Simulation summary

1. Sc2Fe3Pt (P63/mmc): DFT-r2SCAN electrons per atom (filled shells, Sc 3d) 1.9, band centre from the Fermi level (filled shells, Sc 3d) -2.04 eV, electrons per atom (filled shells, Fe 3d) 6.7, band centre from the Fermi level (filled shells, Fe 3d) -2.66 eV, electrons per atom (filled shells, Pt 5d) 9.0, band centre from the Fermi level (filled shells, Pt 5d) -4.29 eV
2. InSnBr2Cl (Imm2, no. 44): r²SCAN + spin-orbit coupling valence spin splitting 5 meV, valence spin splitting coefficient α 0.19 eV Å, conduction spin splitting 120 meV, conduction spin splitting coefficient α 0.60 eV Å
3. C20H18S2 (Cmc2_1, no. 36): r²SCAN+rVV10 mean Bader charge (C) -0.06 e, mean Bader charge (H) 0.06 e, mean Bader charge (S) 0.08 e
4. Mn2Ni5Sn (Pbam): DFT-r2SCAN electrons per atom (filled shells, Sn 5p) 3.2, band centre from the Fermi level (filled shells, Sn 5p) -4.54 eV